Calculated properties

| Crystal | Case | Method | Remark | Result |
|---|---|---|---|---|
| H-passivated Si(100)-2×1 surface made up of H–Si–Si–H dimers | band of the antisymmetric deformation of CH3 bonded to C (2 modes per cell) at the reacting site after the step Si-H* + Si(nPr)(OMe)3 → Si-Si(nPr)(OMe)2* + MeOH, cell area 1.2 nm² | GGA-PBEsol | the product may have lower forms | intensity-weighted centroid of the harmonic frequencies 1421 cm⁻¹ |
| a-SiO2 (4.1 OH/nm²) | band of the bend of OH bonded to Si (one mode per cell) at the reacting site after the step O-H* + SiPh(OMe)3 → O-SiPh(OMe)2* + MeOH, cell area 1.5 nm² | rev-vdW-DF2 | such values missed their lab check in r2SCAN+rVV10; one small patch, and a learned potential made the glass; the product may have lower forms | harmonic frequency ω 1066 cm⁻¹ |